First-principles data

| compound | space group | system | theory | remark | result |
|---|---|---|---|---|---|
| 3R-WSe2 | R3m | +1% biaxial strain in the (0001) plane | PET-OMAD-S+D3(BJ) (machine-learned potential) | - | energy relative to the unstrained cell 2.865 meV/atom; mean in-plane stress, positive in tension 2.455 GPa |
| rhombohedral Ba2LaNbO6 | R-3, #148 | biaxially strained by +1.6% in the (0001) plane, cell otherwise fixed | GGA-PBEsol | - | energy relative to the unstrained cell 7.637 meV/atom; mean in-plane stress, positive in tension 4.635 GPa |
| tetragonal MgAg2Cu | I4/mmm, #139 | biaxially strained by +2.4% in the (110) plane, cell otherwise fixed | PET-OMAD-S (machine-learned potential) | - | energy relative to the unstrained cell 10.82 meV/atom; mean in-plane stress, positive in tension 4.420 GPa |
| cubic magnesium silicide | - | (111) plane strained biaxially by -1% | GGA-PBEsol | - | energy relative to the unstrained cell 1.816 meV/atom; mean in-plane stress, positive in tension -1.395 GPa |
| WZ gallium arsenide | - | (11-20) plane strained biaxially by -1.5% | MS1 | - | energy relative to the unstrained cell 4.029 meV/atom; mean in-plane stress, positive in tension -1.991 GPa |
| SrNi2Si2N | I4/mmm | +1% uniaxial strain along [100] | MACE-MPA-0 (machine-learned potential) | - | energy relative to the unstrained cell 0.502 meV/atom; uniaxial stress, positive in tension 1.083 GPa |
| orthorhombic Au3In | Pmmn, #59 | uniaxial [001] strain of -3%, laterally clamped | GGA-PBEsol | doubtful | energy relative to the unstrained cell 9.531 meV/atom |
| monoclinic YAgSe2 | C2/m, #12 | (010) plane strained biaxially by -1% | r²SCAN | - | energy relative to the unstrained cell 1.288 meV/atom; mean in-plane stress, positive in tension -0.797 GPa |
| rhombohedral BaGa | R-3m, #166 | ε_[11-20] = -1.5%, uniaxial | HSE | - | energy relative to the unstrained cell 1.297 meV/atom; uniaxial stress, positive in tension -0.814 GPa |
| tetragonal K2CdSiTe4 | I-42m, #121 | shear strain of +3.6% between the [110] and [001] directions | GGA-PBEsol | - | energy relative to the unstrained cell 1.048 meV/atom; shear stress 0.297 GPa |
| orthorhombic KLi2F3 | Immm, #71 | (010) plane strained biaxially by -1.6% | PET-MAD-S 1.6 (machine-learned potential) | - | energy relative to the unstrained cell 1.736 meV/atom; mean in-plane stress, positive in tension -1.575 GPa |
| monoclinic Zn5S3Te2 | C2, #5 | ε_[010] = -3%, uniaxial | LDA | - | energy relative to the unstrained cell 3.323 meV/atom; uniaxial stress, positive in tension -1.559 GPa |